Al [Fm-3m], (001) surface, 6.0 Å film
functional: SevenNet-l3i5 (machine-learned potential)
surface energy: 0.9 J/m²
observed: Al (Fm-3m): mean surface energy 1.1 J/m² (300 K, approximate)